Calculated properties

CoPd2PtTe6 [No. 148] by DFT (r2SCAN) → atomic volume 23 Å^3/atom